{"compound": "the reaction SiHI2* → SiHI* + I* on Mo(321)", "method": "harmonic transition-state theory on r2SCAN+rVV10//rev-vdW-DF2", "remark": "the same calculation in rev-vdW-DF2 missed its lab check on barriers; no saddle, as the path falls straight to the products; a reactant or product has no intact minimum; further bonds break past the saddle", "log10 of the reverse rate constant in s⁻¹ at 300 °C, per site at unit coverages": 12.5}